Computed values

A surface Hf atom (bonded to 6 O, and to F of the adsorbate; 1.4 Å below the adsorbate-free surface's top heavy atom) beside intact adsorbed XeF2 on clean monoclinic HfO₂(-111) surface (surface coverage 0.76 nm⁻²) was studied in HSE06 ΔSCF on r2SCAN+rVV10 geometries (remark: its lab check passed, but had no case like this; at best metastable, as a reacted form is lower; less sure for a transition metal in a compound), where its XPS chemical shift of Hf 4f7/2 from the substrate component equals 0.20 eV.